DFT results

LuTaP2 (P63/mmc), (10-10) surface by r2SCAN → surface energy γ 1.40 J m-2
HfSc$_2$NaO$_2$N$_2$ (#166) by r2SCAN+rVV10 → reflectance contrast between polarisations at 633 nm 28 points
Bi$_3$NaS$_5$ (#12) by r2SCAN+rVV10 → mass per unit volume 5.74 g/cc, formation energy with respect to competing phases 26 meV/atom, cohesive energy (E$_{coh}$) 3.31 eV/atom
AlNa$_3$As$_2$ (#72) by r2SCAN → atomic volume 24.1 Å³ per atom